Calculated properties

crystal	space group	method	E_f [eV atom⁻¹]	measured
cubic GdHgPd₆	Fm-3m	r²SCAN	-0.49	-
cubic Cs₂I₆Zr	Fm-3m	rev-vdW-DF2	-1.30	-
Cs4CdP2	R-3m	r2SCAN+rVV10	-0.47	-
cubic Ag₃O₄S	Fm-3m	r2SCAN+D4	-0.93	-
Na2CaSe2	Pbcn	r²SCAN	-1.56	-
tetragonal H₈Li₂Ru	I-42m	r2SCAN+rVV10	-0.23	-
tetragonal GeO₂	I4₁/amd	HSE06	-1.63	GeO2 (phase not stated): formation enthalpy -538 kJ/mol (298 K)
orthorhombic AsGeSe	P222₁	r2SCAN+D4	-0.20	-
trigonal Co₂NaSe₂	P-3m1	r²SCAN	-0.49	-
rhombohedral Cu₃LuS₃	R-3	r²SCAN	-0.98	-
orthorhombic K₂PtTe₂	Immm	r²SCAN	-0.96	-
orthorhombic B₂NaPt₂	Fddd	PBE	-0.28	-
rhombohedral CrF₆W	R3	r2SCAN+U	-2.67	-
cubic AgF₆KPt	F-43m	r²SCAN	-1.88	-
monoclinic BiGaO₃	Cm	r2SCAN+U	-1.64	-
trigonal Co₄O₇Sb₂	P3m1	r2SCAN+U	-1.26	-